[r²SCAN] Mo2As3 [C2/m]: DOS near EF (about ±0.2 eV) = 0.378 states/eV per atom
[GGA-PBEsol] ordered As2S1.5Te1.5, 2D slab: lattice parameter a = 3.781 Å, unit-cell edge length b = 6.665 Å, average nearest-neighbor distance = 2.538 Å, vertical height h between the lowest and highest atoms = 6.767 Å, distance from arsenic to the closest atom in its first coordination shell = 2.341 Å, longest center-to-vertex distance in the As coordination polyhedron = 3.251 Å
[GGA-PBEsol] Sn3Co2Y3 [C2/m], -2.25% biaxial strain in the (001) plane, other dimensions held: DOS near EF (about ±0.2 eV) = 0.663 states/eV per atom, energy relative to the unstrained structure = 15.70 meV per atom, average in-plane normal stress (+ tensile, − compressive) = -5.367 GPa
[DD-r2SCANH] BeNaKGeCl6 [R3], -1% biaxial strain in the (0001) plane: calculated smallest direct gap = 7.223 eV
[MS0] Al2Pt2La [P4/nmm] (remark: doubtful: it includes the strain energy of another functional's geometry): formation enthalpy = -1.19 eV per atom
[GGA-PBEsol] Al2Mn7 [P-3m1] (remark: doubtful): calculated energy band gap = 0.00 eV
[HSE] chalcopyrite MgSiP2 [I-42d], +0.5% uniaxial strain along [100]: strong optical absorption onset E_onset at 10 μm⁻¹ = 3.548 eV, 589 nm reflectivity = 23.91 %, refractive index at 589 nm = 2.914, Im(ñ) at 589 nm = 0.000, refractive index at 193 nm = 2.279, Im(ñ) at 193 nm = 2.640
[r²SCAN] Sn3HfO8 [P2]: distance from tin to the closest atom in its first coordination shell = 2.026 Å, longest center-to-vertex distance in the Sn coordination polyhedron = 2.121 Å